Simulation summary

formula & symmetry & case & functional & length of lattice vector c [angstrom] & crystallographic density Dx [g/cm³] & mean distance to the closest neighbouring atom [angstrom] & d_min(Mn–first shell) [angstrom] & first-shell Mn bond distance (max.) [angstrom] & out-of-plane strain normal to (100) [%] \\
\hline
MnFeGe2 & P4/mmm & -2.25% biaxial strain in the (100) plane & PBEsol & 5.631 & 9.121 & 2.474 & 2.476 & 2.476 & 2.114 \\